[LAK] SnAu3 (P-6m2), at 7.5 GPa: calculated band gap = 0.00 eV
[GW (G₀W₀@PBE)] GaSrLi3Te4 (P-43m): calculated band gap = 2.05 eV